{"compound": "SrMg4Pt", "space_group": "Pmma", "method": "r2SCAN", "reflectance at 450 nm [%]": 66, "reflectance at 550 nm [%]": 69, "reflectance at 633 nm [%]": 67, "reflectance at 650 nm [%]": 69}
{"compound": "ordered Mg0.25Hg0.75Te", "space_group": "I-42m", "method": "r²SCAN+rVV10", "density of states effective mass for electrons [mₑ]": 0.045, "Nc at 300 K [cm^-3]": 2.4e+17, "energy difference between the first and second conduction bands [eV]": 1.76, "hole effective mass mh* [mₑ]": 0.58, "DOS effective mass m*_DOS (holes) [mₑ]": 1.4, "300 K effective density of valence-band states NV [cm^-3]": 4.3e+19}
{"compound": "Hf3Pd12Cu", "space_group": "P4/mmm", "method": "r2SCAN", "interband part of Im ε(ω) at a photon energy of 0.5 eV": 28, "interband part of Im ε(ω) at a photon energy of 0.75 eV": 29, "interband part of Im ε(ω) at a photon energy of 1 eV": 18, "interband part of Im ε(ω) at a photon energy of 1.25 eV": 13, "interband part of Im ε(ω) at a photon energy of 1.5 eV": 16, "interband part of Im ε(ω) at a photon energy of 2 eV": 30}
{"compound": "MgZr6Bi", "space_group": "Amm2", "method": "r2SCAN", "Zr 4d partial density of states at the Fermi level per eV per Zr atom": 1.04, "Bi 6s partial density of states at the Fermi level per eV per Bi atom": 0.019, "Bi 6p partial density of states at the Fermi level per eV per Bi atom": 0.14}